We ran r2SCAN with HSE06 band edges on molybdenum substituting for vanadium (Mo_V) in monoclinic calcium pyrovanadate (Ca₂V₂O₇) (space group No. 12) and found that its emission width at 300 K (hole capture at charge 0) is 0.56 eV.

We ran HSE on a (001)-oriented surface of scheelite-type strontium molybdate(VI) (2 O termination above SrMo, from the bulk band edges) and found that its ionization potential is 8.26 eV.

When a (101)-oriented surface of tetragonal InZn₂AgS₄ (space group No. 121) (half a layer of Ag termination above S, from the bulk band edges) is calculated with r²SCAN, the ionization potential is 6.01 eV.

When a sulfur monovacancy (V_S) in β-mercury(II) sulfide (space group No. 216) (in the growth environment that most promotes this defect) is calculated with r2SCAN+rVV10 with HSE06 band edges (remark: further charges may be stable), the formation energy with Fermi level at valence band top (charge +2) is -0.18 eV, the formation energy with Fermi level at valence band top (charge +1) is 0.20 eV and the formation energy with Fermi level at valence band top (charge 0) is 0.59 eV.

When Li on Zn's site in ZnGa2GeN4 (space group I-42m) (in equilibrium with the phases into which the crystal would decompose) is calculated with r2SCAN with HSE06 band edges (remark: further charges may be stable), the formation energy with Fermi level at valence band top (charge 0) is 2.27 eV and the formation energy with Fermi level at valence band top (charge -1) is 2.75 eV.

We ran HSE on yttrium substituting for zirconium (Y_Zr) in monoclinic ordered Hf₀.₅Zr₀.₅O₂ (space group No. 7) (ordered mixed crystal) (remark: the host may rearrange around Y_Zr(+1)) and found that its transition level above valence band (+1/0) is 0.42 eV and its transition level below conduction band (+1/0) is 5.16 eV.

We ran r2SCAN+rVV10 with HSE06 band edges on O on Se's site in Ba2TeSe2 (space group I4/mmm) (in the growth that favours it most) (remark: further charges may be stable) and found that its formation energy with Fermi level at valence band top (charge +2) is 1.95 eV, its formation energy with Fermi level at valence band top (charge +1) is 1.24 eV and its formation energy with Fermi level at valence band top (charge 0) is 1.25 eV.

When trigonal Nb₂AuSe₄ (space group No. 156) is calculated with r2SCAN+rVV10, the layer thickness between outermost nuclei is 10.83 Å, the layer strain when freed is 0.2 %, the layer spacing in the crystal is 13.98 Å and the shortest contact between layers is 3.72 Å.